With r²SCAN on r²SCAN+rVV10 geometries, we obtain for a surface Ga atom (bonded to 4 O, and to N of the adsorbate; 1.1 Å below the adsorbate-free surface's top heavy atom) beside the adsorbed product of the step O-In(NMe2)2* + H2O → O-In(NMe2)(OH)* + HNMe2 (earlier: In(NMe2)3 monomer binds at O-H and loses NMe2 as HNMe2) on amorphous InGaZnO4 with 6.9 OH per nm² (coverage 0.86 per nm²) (remark: one small patch, and a learned potential made the glass; the surface is metastable, as it has a lower form; the product may have lower forms) a Bader charge of Ga (ground state) of 1.87 e and a Bader charge of Ga (with the core hole, counting its charge) of 2.24 e.
With r²SCAN on r²SCAN+rVV10 geometries, we obtain for a surface Ga atom (bonded to 4 N; 1.9 Å below the surface's top heavy atom; one of 12 alike) of GaN(0001) slab with a mixed top termination of 75% Ga–NH2 and 25% Ga–NH3 (remark: the slab has an unscreened polarization field) a Bader charge of Ga (ground state) of 1.62 e, a Bader charge of Ga (with the core hole, counting its charge) of 1.95 e and a range of the initial-state Ga 2p3/2 shifts over the like atoms (highest less lowest) of 0.39 eV.
With r²SCAN on r²SCAN+rVV10 geometries, we obtain for a surface Ga atom (bonded to 3 O; 0.4 Å below the surface's top heavy atom; one of 4 alike) of bare β-Ga2O3 (010) surface (remark: the surface is metastable, as it has a lower form) a Bader charge of Ga (ground state) of 1.80 e and a Bader charge of Ga (with the core hole, counting its charge) of 2.15 e.
Calculations on a vacancy–nitrogen defect pair (v_As–N_As) in ZB GaAs (charge -1) with DFT (r2SCAN) yield a Bader charge of Ga (one atom 6.0 Å from the defect's centre) of 0.65 e, a Bader charge of As (one atom 6.1 Å from the defect's centre) of -0.67 e and a Bader charge of Ga (one atom 6.6 Å from the defect's centre) of 0.65 e.